ordered Hf₀.₅Zr₀.₅O₂ in Pc, fluorine-for-oxygen substitution adjacent to an yttrium-for-hafnium substitution, polar orthorhombic phase, alternating Hf/Zr (001) layers, charge state +1, S = 1/2, O site coordinated by 2 Hf and 1 Zr (average distance 2.11 Å), approximately C1 symmetry by r2SCAN on HSE06 geometries (remark: a lower, rearranged state exists) => N↑ − N↓ summed over all F atoms 0.00 electrons, N↑ − N↓ summed over all Hf atoms -0.01 electrons, N↑ − N↓ summed over all O atoms 1.04 electrons, N↑ − N↓ summed over all Y atoms 0.00 electrons, N↑ − N↓ summed over all Zr atoms -0.03 electrons